First-principles data

According to PBEsol, the band of the symmetric Si-C stretch of CH3 bonded to Si (mixed with the symmetric Si-O stretch of O bonded to two Si; one mode per cell) at the reacting site before the step O-SiMe3* + MoO2Cl2 → O-MoO2Cl* + SiMe3Cl (earlier: SiMe3(NMe2) binds at O-H and loses NMe2 as HNMe2) on SiO2(101) (α-cristobalite, 4.9 single silanols/nm²) (cell covering 1.6 square nanometres) (remark: not checked against measurements; less sure, as it couples to atoms that were held) has an IR intensity per cell with the field normal to the surface of 5.0 km/mol.